DFT results

GGA-PBEsol gives NaOH (space group R3m) (strained +0.75% in shear between [0001] and [11$\bar{2}$0]) an average electron effective mass of 0.43 m₀.

GGA-PBEsol gives ordered HfGe$_{0.5}$Si$_{0.5}$O$_4$ (space group Cmm2) an average electron effective mass of 0.63 m₀.

GGA-PBEsol gives ordered Sn$_{0.5}$Si$_{0.5}$O$_2$ (space group Pc) (under biaxial strain of -2% in the (001) plane) an average electron effective mass of 0.56 m₀.

GGA-PBE predicts that BaSnHf$_2$O$_6$ (space group Amm2) (remark: doubtful) has an average electron effective mass of 1.16 m₀.

GGA-PBEsol gives Al8P3As5 (space group Pm) (-2.4% uniaxial strain along [001]) an average electron effective mass of 0.31 m₀.

DFT-LDA gives Zr3Si3N8 (space group R3) an average electron effective mass of 0.97 m₀.

GGA-PBE gives SrSc$_2$Si$_2$ (space group P4mm) (remark: doubtful) an average electron effective mass of 2.32 m₀.

GGA-PBEsol predicts that PbHgSSe (space group Pmm2) (remark: doubtful: the gap is so narrow that the bands may be inverted) has an average electron effective mass of 0.24 m₀.